BLYP run on Co6PtNi [P-6m2], -1% uniaxial strain along [11-20] finished: density of states within about 0.2 eV of the Fermi energy = 0.691 states/eV per atom, spin polarization around the Fermi energy = -53.07 %, maximum site-projected spin moment = 1.649 μ_B